DFT results

- hafnon (hafnium orthosilicate), H interstitial, charge 0, spin 1/2, about C2 symmetry, nucleus: Si with 4 O at 1.63 to 1.64 Å, 1.91 Å from the atom with the most spin, mean of 2 alike: r2SCAN on HSE06 geometries (remark: this charge is never the stable one) spin-up minus spin-down electron count in the atom's Voronoi cell 0.000 electrons
- diamond cubic silicon, Tc interstitial, charge 0, spin 1/2, about D2d symmetry, nucleus: Si with 4 Si at 2.36 Å, 6.08 Å from the atom with the most spin, mean of 8 alike: PBEsol on HSE06 geometries (remark: not a gapped ground state in this method; sensitive to the k-mesh) spin-up minus spin-down electron count in the atom's Voronoi cell 0.004 electrons
- monoclinic hafnia (P2<sub>1</sub>/c, #14), Ta interstitial, charge 0, spin 1/2, about C1 symmetry, nucleus: Hf with 7 O at 2.03 to 2.26 Å, 5.19 Å from the atom with the most spin: r2SCAN on HSE06 geometries spin-up minus spin-down electron count in the atom's Voronoi cell 0.007 electrons
- zinc-blende Si<sub>0.5</sub>Ge<sub>0.5</sub> (F-43m, #216), defect pair of a Si vacancy and a B substitutional on Ge, an ordered alloy, charge 0, spin 1/2, about Cs symmetry, nucleus: Ge with 3 Si at 2.41 to 2.48 Å, 3.69 Å from the atom with the most spin, mean of 2 alike: r2SCAN on HSE06 geometries spin-up minus spin-down electron count in the atom's Voronoi cell 0.045 electrons